First-principles data

Formula & Space group & Case & Method & Remark & Defect formation energy [eV] \\
\hline
Al2 Cu1 Pt2 Ti1 & No. 10 & neutral missing aluminum atom (next to 2 Al, 2 Cu, 4 Pt and 2 Ti), 36 atoms per supercell, pure elements as reference & r2SCAN+SOC & doubtful: it includes the strain energy of another functional's geometry & 2.2 \\
Ir7 Zn1 & No. 225 & neutral missing zinc atom, 32-atom supercell, Zn-rich conditions & r²SCAN & - & 2.1 \\
Mn1 Rh2 Ti3 & No. 123 & neutral titanium on the manganese site, 24 atoms per supercell, pure elements as reference & HSE & doubtful: it includes the strain energy of another functional's geometry & 0.4 \\
Ga1 P3 Se4 Y8 & No. 166 & neutral missing phosphorus atom, 32 atoms per supercell, pure elements as reference & GGA-PBEsol & - & 4.0 \\
K1 O3 Ta1 & No. 148 & neutral interstitial lithium, 40 atoms per supercell, pure elements as reference & N12 & - & 1.0 \\
ordered Ge$_{0.1875}$Si$_{0.8125}$ & No. 25 & neutral silicon on the germanium site (site 3 of 3), 32-atom supercell, Ge-rich conditions & HSE & doubtful: it includes the strain energy of another functional's geometry & -0.1 \\
Ru1 V15 & No. 221 & neutral missing vanadium atom (site 3 of 4), 32-atom supercell, Ru-rich conditions & r2SCAN+SOC & - & 2.8 \\
Al2 In1 P3 & No. 146 & neutral missing phosphorus atom (site 4 of 4), 48 atoms per supercell, pure elements as reference & GGA-PBEsol & - & 3.7 \\
As3 Ga1 In4 Sb2 & No. 8 & neutral missing arsenic atom (site 3 of 3), 30 atoms per supercell, pure elements as reference & mBEEF & doubtful: it includes the strain energy of another functional's geometry & 2.7 \\
C5 Hf2 Ti6 & No. 8 & neutral missing titanium atom (site 3 of 4), 26 atoms per supercell, pure elements as reference & GGA-PBEsol & - & 6.3 \\
Ir3 Pt3 Ti2 & No. 47 & neutral iridium on the platinum site (next to 6 Ir, 2 Pt and 4 Ti), 32 atoms per supercell, pure elements as reference & HSE & doubtful: it includes the strain energy of another functional's geometry & 0.0 \\
Cs1 Hg1 Na1 Te2 & No. 12 & neutral missing mercury atom, 30 atoms per supercell, pure elements as reference & r²SCAN & doubtful: the cell, or its vacuum, may be too small for this result & 2.1 \\
Hf1 Nb1 O6 Pb2 & No. 107 & neutral niobium on the lead site, 30 atoms per supercell, pure elements as reference & GGA-PBEsol & - & 0.6 \\
Al2 In1 Ti9 & No. 123 & neutral missing titanium atom (site 2 of 4), 24 atoms per supercell, pure elements as reference & PET-OMAD-S (machine-learned potential) & - & 2.1 \\
Ag3 Al1 Au4 & No. 123 & neutral aluminum on the gold site (12-fold site), 32 atoms per supercell, pure elements as reference & optB88-vdW & doubtful: it includes the strain energy of another functional's geometry & -0.2 \\
Ca2 Li1 O6 Ru1 & No. 14 & neutral lithium on the ruthenium site, 40 atoms per supercell, pure elements as reference & HSE & doubtful: it includes the strain energy of another functional's geometry & 7.2 \\
LuPdSn & P31m & neutral Lu interstitial, 27-atom cell, from the pure elements & r2SCAN+SOC & doubtful: it includes the strain energy of another functional's geometry & 4.2 \\
Ag5 Au7 & No. 12 & neutral missing silver atom (next to 4 Ag and 8 Au), 36-atom supercell, Au-rich conditions & r2SCAN-L & doubtful: it includes the strain energy of another functional's geometry & 0.4 \\
In5 Sr1 & No. 216 & neutral native indium interstitial, 24-atom supercell, In-rich conditions & rev-vdW-DF2 & doubtful: it includes the strain energy of another functional's geometry & 0.2 \\
Ca1 Pb2 Sn1 Te4 & No. 10 & neutral missing tellurium atom (next to 1 Ca, 3 Pb and 2 Sn), 32 atoms per supercell, pure elements as reference & r2SCAN+rVV10 & doubtful: it includes the strain energy of another functional's geometry & 2.6 \\
Cr1 O5 P1 & No. 9 & neutral missing phosphorus atom, 28 atoms per supercell, pure elements as reference & r2SCAN+rVV10 & - & 11.2 \\
C1 O4 Ti8 & No. 115 & neutral missing titanium atom (next to 4 O), 26 atoms per supercell, pure elements as reference & r²SCAN & - & 1.3 \\
Zr4NbZn5 & P4/mmm & neutral Zn vacancy (site 2 of 3), 40-atom cell, from the pure elements & GGA-PBEsol & - & 1.7 \\
Al4 Ga4 N7 P1 & No. 8 & neutral missing nitrogen atom (site 2 of 7), 32 atoms per supercell, pure elements as reference & SevenNet-0 (machine-learned potential) & - & 3.8 \\